Task: estimate the GGA-PBEsol result for Ti8Al2BiSb (P-1).
Answer: E_f -0.31 eV/atom

Task: estimate the PET-MAD-S 1.6 (machine-learned potential) result for AgBa₂LiP₂ (P6̄m2).
Answer: E_f -1.01 eV/atom

Q: What does BEEF-vdW give for Ag2CdSiS2Se2 (Fmm2)?
A: The E_f is -0.42 eV/atom.

Q: What does optB88-vdW give for BiSb₃SeTe₅ (R3m) (remark: doubtful: it includes the strain energy of another functional's geometry)?
A: The E_f is -0.18 eV/atom.

Q: What does rMS-RPBEl give for TiTaAgAl (Pmmm)?
A: The E_f is -0.09 eV/atom.

Task: estimate the r²SCAN+SOC result for LaGa6Al (P4/mmm).
Answer: E_f -0.35 eV/atom

Task: estimate the r²SCAN result for AuSn2In (P4/mmm).
Answer: E_f 0.12 eV/atom

Task: estimate the r²SCAN result for Al₂B₃As₃Sb₂ (Imm2).
Answer: E_f 0.10 eV/atom

Task: estimate the PBEsol+D3(BJ) result for ordered CdSiAs₀.₅Sb₁.₅ (C2) (remark: doubtful: it includes the strain energy of another functional's geometry).
Answer: E_f 0.12 eV/atom

Task: estimate the GGA-PBEsol result for LiBSiS₄ (I4̄).
Answer: E_f -0.77 eV/atom

Q: What does SCAN+rVV10 give for AgPd₂Ca₂ (Immm) (remark: doubtful: it includes the strain energy of another functional's geometry)?
A: The E_f is -0.62 eV/atom.

Task: estimate the GGA-PBEsol result for BiCaNa (F4̄3m).
Answer: E_f -0.66 eV/atom

Task: estimate the GGA-PBEsol result for NbNiIrPt (Pmmm).
Answer: E_f -0.51 eV/atom

Task: estimate the SevenNet-l3i5 (machine-learned potential) result for PtCo₃Sc₂ (R3̄m).
Answer: E_f -0.59 eV/atom

Task: estimate the HSE result for Mo₂TiTaP₄ (Amm2).
Answer: E_f -0.94 eV/atom

Task: estimate the HSE result for ordered Mg₀.₂₅Hg₀.₂₅Cd₀.₅Te (Cm).
Answer: E_f -0.62 eV/atom